First-principles data

compound, symmetry, system, method, remark, result, measured
AgGaC, "F4̄3m, no. 216", -, r2SCAN meta-GGA, -, density of electronic states g(E) within roughly 0.2 eV on either side of the Fermi level 0.168 states/eV per atom; average electron speed at the Fermi level 6.624 10⁵ m/s, -
CdSiO₃, "C2/m, no. 12", ε_biax = -4.5% in the (100) plane, DFT (PBE), -, a 16.92 angstrom; b-axis length 2.860 angstrom; c-axis length 5.801 angstrom; D_calc 4.459 g/cc; mean NN distance 1.745 angstrom; minimum first-shell distance around Cd 2.165 angstrom, unstrained CdSiO3 (orthorhombic): density = 4.93 g/cm³ (298 K)
BaMnAu₂, "P4/mmm, no. 123", ε_biax = +1% in the (110) plane, SevenNet-0 (machine-learned potential), -, energy difference ΔE with respect to the unstrained lattice 0.853 meV per atom; ⟨σ∥⟩ (tension positive) 0.557 GPa, -
W3Fe, R-3m, -, DFT-LDA, -, D_calc 17.64 g/cc; mean NN distance 2.643 angstrom; a 8.656 angstrom; c-axis length 2.643 angstrom; mean bond length between the Fe site and its 8 nearest neighbours 2.648 angstrom, -
HfZrO4, P21/m, -0.5% uniaxial strain along [100], PET-OMat-S (machine-learned potential), -, energy difference ΔE with respect to the unstrained lattice 0.230 meV per atom; σ_uniaxial (tensile > 0) -1.303 GPa, -
BaMgAgN, "F4̄3m, no. 216", -, DFT (PBEsol), -, a 6.928 angstrom; D_calc 5.664 g/cc; mean NN distance 3.000 angstrom, -
B₂NAs, "P3m1, no. 156", -, DFT-LDA, doubtful: it includes the strain energy of another functional's geometry, E_form 0.20 eV per atom, -
InGaAl₃N₅, "R3m, no. 160", ε_biax = -1% in the (0001) plane, MACE-MPA-0 (machine-learned potential), -, volume 11.6 Å3/atom, -